First-principles data

At the r2SCAN level, the (111) face of ZnTa4B in P4/nbm shows a surface energy σ of 2.9 J m-2.
According to r2SCAN+rVV10, the (110) surface of Tl2ZnSnTe4 in I-42m (remark: may be polar) has a surface energy σ of 0.6 J m-2.
At the r2SCAN+rVV10 level, the (001) surface of Ba2CdAs2 in Cmc21 (remark: may be polar) shows a surface energy σ of 0.7 J m-2.
According to r2SCAN, the (121) face of AlCr4 in I4/m has a surface energy σ of 2.4 J m-2.
At the r2SCAN level, the (21-30) face of AlRhTh in P-62m shows a surface energy σ of 1.5 J m-2.
At the r2SCAN level, the (0001) face of potassium tellurite (K2TeO3) in P-3 (remark: may be polar) shows a surface energy σ of 0.6 J m-2.
According to r2SCAN, the (010) surface of Y8Rh5C12 in C2/m has a surface energy σ of 1.8 J m-2.
According to r2SCAN, the (110) surface of Mg36MnIr17 in P4/mmm has a surface energy σ of 1.5 J m-2.
According to r2SCAN+rVV10, the (111) face of SnHgCu2Te3S in Cm has a surface energy σ of 0.5 J m-2.
According to r2SCAN, the (11-20) face of AlSc18Y8N27 in P3m1 has a surface energy σ of 2.5 J m-2.
At the r2SCAN+rVV10 level, the (011) surface of La(CN2)F in Cmcm shows a surface energy σ of 1.0 J m-2.
According to r2SCAN, the (101) face of Ni4Ti4Ge7 in I4/mmm (spin-paired calculation) has a surface energy σ of 1.5 J m-2.
According to r2SCAN, the (4-3-11) face of Rh4Hf3 in R-3 has a surface energy σ of 2.1 J m-2.
According to r2SCAN, the (121) face of praseodymium gallate (PrGaO3) in Pnma has a surface energy σ of 1.3 J m-2.
According to r2SCAN, the (1-11) face of VLiOF4 in P-1 (remark: perhaps lowered by a distortion) has a surface energy σ of 0.0 J m-2.
At the r2SCAN level, the (0001) face of MnGe2Se4 in R-3m shows a surface energy σ of 0.0 J m-2.
According to r2SCAN, the (10-1) surface of Ba2YAg5S6 in C2/m has a surface energy σ of 0.5 J m-2.
At the r2SCAN level, the (20-1) face of Zn15CaSi8O40 in P1 shows a surface energy σ of 0.7 J m-2.
According to PBEsol, the (10-11) face of platinum monoboride (PtB) in R-3m has a surface energy σ of 2.1 J m-2.
At the r2SCAN+rVV10 level, the (201) face of lead bromide iodide (PbIBr) in Pnma shows a surface energy σ of 0.2 J m-2.
At the r2SCAN level, the (010) face of triclinic silver dimolybdate shows a surface energy σ of 0.3 J m-2.
According to r2SCAN, the (11-1) face of Zr5N2 in C2/c has a surface energy σ of 2.0 J m-2.
At the r2SCAN+rVV10 level, the (010) face of NiHg11Mg4S16 in Fmm2 shows a surface energy σ of 0.5 J m-2.
According to r2SCAN+rVV10, the (10-14) surface of otavite (CdCO3) in R-3c has a surface energy σ of 0.6 J m-2.